Simulation summary

Crystal	Space group	Theory	Remark	Result
Ge₃As₄	No. 215	r2SCAN	signs depend on the cell's orientation	piezoelectric constant e14 0.37 C m⁻²
Cs₆InAs₃	No. 11	r²SCAN+rVV10	-	largest phonon frequency in the Brillouin zone 224 cm-1; highest zone-center longitudinal optical phonon frequency 224 cm-1; centroid of the phonon DOS 76 cm-1; Debye temperature from the mean phonon frequency 146 K; largest gap in the vibrational density of states (VDOS) 63 cm-1; zero-point vibrational energy 14.2 meV per atom